DFT results

Within r²SCAN, a Ta substitutional on Mg in rutile magnesium difluoride (P4_2/mnm, #136) is found to have a Bader charge on Ta for defect charge state q = +3 of 3.34 e, a Bader charge on Ta for defect charge state q = +2 of 2.84 e, a Bader charge on Ta for defect charge state q = +1 of 2.27 e and a Bader charge on Ta for defect charge state q = 0 of 1.65 e. A Ga atom (bonded to 4 O; 3.30 Å from the defect) at an O vacancy (charge +2; the missing O was bonded to 2 In, 1 Ga and 1 Zn; nearest metals Zn at 2.2 Å, In at 2.5 Å, In at 2.6 Å, Ga at 3.0 Å and Ga at 3.3 Å) in amorphous InGaZnO4 of low density (5.53 g/cm³) was studied in HSE06 on r²SCAN geometries (remark: such values missed their lab check; a learned potential made the glass; includes a lasting rearrangement of the glass), where its ⁷¹Ga quadrupolar coupling constant C_Q equals -31.0 MHz. Within rev-vdW-DF2, adsorbed CH3C(CH2)NC(CH3)N on Al/Ni-terminated NiAl(110) is found to have a closest N(ads)–Al(surf) contact of 1.87 Å, a closest N(ads)–Ni(surf) contact of 1.99 Å, a d_max(C-C) within the adsorbate of 1.50 Å and a longest C-N bond length in the adsorbate of 1.42 Å. Te-substitutional Ni in freestanding ML 2H-MoTe2 was studied in HSE06 (remark: a hybrid suits the metal reservoir poorly; a lower bound, as the guest's own compounds aren't counted; not checked against measurements), where its E^f(q = 0) at the Mo-rich limit, Ni chemical potential set by bulk fcc Ni equals 2.19 eV and its E^f(q = 0) at the Te-rich limit, Ni chemical potential set by bulk fcc Ni equals 2.69 eV. Cl substituting for Ru at the Σ5 (310)[001] symmetric tilt grain boundary in CsCl-type RuAl (1.18 solute atoms per nm²) was studied in RPBE (remark: not checked against measurements), where its segregation energy from the same sort of site in bulk RuAl (negative if bound) at the most stable site equals -1.58 eV. Within r²SCAN+rVV10, the reaction OctSH → C8H17S* + H* (by C-H scission; OctSH = 1-octanethiol) on pristine W(110) (1.48 nm² surface unit cell) (remark: not checked against measurements) is found to have a reaction energy to the adsorbed products, relative to the separated reactants of -3.14 eV. Within r²SCAN-D4//ωB97X-D3(BJ), the gas-phase dissociative electron attachment e⁻ + NiHBr → NiBr⁻ + H (remark: not checked against measurements; a ground state's spin is unsure) is found to have a thermochemical threshold at 0 K of 0.99 eV. Within HISS, interstitial O near the interface of SiO2 on Si(001) under 1.5% biaxial compression (0.1 Å into the Si from interface 1, bonded to 2 Si at charge 0, bonded to 2 Si at charge -2, Fermi level at the VBM of Si, against O2 molecules) (remark: one site in one model; not checked against measurements) is found to have an E^f (q = 0) of -4.20 eV and an E^f (q = -2) of 1.18 eV. a free-standing (111) film of 5 cation layers cut from polar orthorhombic (Pca21) HfO2 (polar axis c, 1×2 cell, with 1 × (O²⁻ added on the positive face and O²⁻ taken off on the negative face) per 90 Å² cell) was studied in LDA on r²SCAN+rVV10 geometries (remark: not checked against measurements), where its specific surface energy (mean of both faces) equals 1.60 J m⁻², its total energy relative to the bulk m-phase (P21/c) equals 497.8 meV per cation, its parent bulk phase energy with the monoclinic (P21/c) bulk set to zero equals 48.6 meV per cation, its energy change relative to the bare film per pair of surface charges added (negative = favorable) equals -0.743 eV and its vacuum level on the side the polarization points toward minus that on the opposite side equals 0.21 eV. W-substitutional Pd in freestanding ML 2H-WSe2 was studied in dielectric-dependent range-separated hybrid r²SCAN (remark: a charge is only barely stable; such values missed their lab check), where its E(-1/-2) - E_VBM equals 2.56 eV, its E_CBM - E(-1/-2) equals 0.02 eV and its defect level ε(-1/-2) with respect to the vacuum level equals -3.21 eV. A complex of a C self-interstitial and N in an interstitial position in 4H-carborundum (4H, q = +1, Si site (4 × C at 1.89–1.90 Å) + C site (4 × Si at 1.88–1.90 Å)) was studied in r²SCAN (remark: such values missed their lab check; the frozen core may make Si's shifts 10 to 20% too large), where its initial-state Si 2p core-level shift ΔEB with respect to the perfect crystal for the atom at 1.4 Å from the defect centre equals 0.30 eV, its initial-state Si 2p core-level shift ΔEB with respect to the perfect crystal for the atom at 2.5 Å from the defect centre equals 0.87 eV, its initial-state Si 2p core-level binding-energy shift relative to the perfect crystal (single atom 2.6 Å from the defect center, lower value of the 2 inequivalent sites at that distance) equals -0.05 eV, its initial-state ΔEB(Si 2p) w.r.t. perfect crystal (one atom at r = 2.6 Å from defect center, higher-valued of 2 site types at this r) equals 0.88 eV, its ΔEB(Si 2p) relative to the perfect crystal (initial state, mean of 2 atoms 3.2 Å from the defect centre) equals 0.20 eV and its initial-state Si 2p core-level shift ΔEB with respect to the perfect crystal for the atom at 3.9 Å from the defect centre equals 0.28 eV. Within r²SCAN, an O atom (bonded to 3 In; 3.75 Å from the defect) at interstitial H (charge +1; as a hydroxyl; nearest metals In at 2.6 Å, Zn at 2.6 Å, In at 2.6 Å, In at 2.6 Å and In at 2.7 Å) in amorphous In-Ga-Zn oxide (In:Ga:Zn = 5:1:3) (remark: not checked against measurements; a learned potential made the glass; without the cell's charged background, about 0.2 eV higher per unit of positive charge; with the core hole its sign may differ) is found to have an O 1s binding energy shift in the initial-state approximation, relative to the O mean in the pristine film of -0.72 eV and an initial-state ΔBE(O 1s) vs. the same atom without the defect of 0.17 eV.